Computed values

Lu3Pt (Pm-3m) / PBE / mean atomic volume 23.3 Å³/atom
zinc-blende MgSe (F-43m) / r²SCANh / E_f -1.51 eV per atom [measured: MgSe (phase not stated): formation enthalpy = -65.2 kcal/mol (298 K)]
Ba2AuAs (Cmcm) / r²SCAN / Bader charge on Au -0.76 e
NbWNi2B2 (P21/m) / PBE / mass density 10.71 g cm⁻³ / energy relative to the most stable decomposition products 9 meV atom⁻¹ / E_coh per atom 6.72 eV per atom / DOS at the Fermi level 0.53 per eV per atom